1. (100)-oriented monoclinic ScB₂N₃ surface (C2/m), 5.3 Å thick: DFT (LDA) (remark: doubtful: it includes the strain energy of another functional's geometry) γ_surf 0.43 J/m2
2. tetragonal Zr₃SnO₈ (I-42m): PBE0 calculated band gap Eg 6.27 eV
3. orthorhombic InAl₂N₃ (Cmc2₁), substitutional carbon impurity at the nitrogen site (3-fold site), with 16.7% carbon: optB86b-vdW net spin magnetisation per cell 1 μB, max. atomic spin moment ms 0.282 μB
4. trigonal MgPb₂Br₆ (P-31m): DFT (r2SCAN) E_f -1.34 eV/atom
5. trigonal SnGe (P3m1), substitutional bismuth impurity at the tin site (site 3 of 4), with 6.25% bismuth: DFT (PBEsol) density of electronic states g(E) within roughly 0.4 eV on either side of the Fermi level 0.193 states/eV per atom
6. SeS2 (C2): rev-vdW-DF2 mean atomic volume 24.0 Å3/atom
7. Sb2AsClBr2 (Pmn21), sheet, 1 layer: HSE06@PBE (remark: doubtful: the cell's symmetry or starting geometry may have kept it from a lower structure) ionization potential 4.95 eV
8. (100)-oriented tetragonal Ca₃Hg₂ surface (P4/mbm), 8.4 Å thick: DFT (PBE) work function 3.00 eV